[DFT (r2SCAN)] MgNiCuIn (space group F-43m, cubic): mean atomic volume = 14.9 Å³ per atom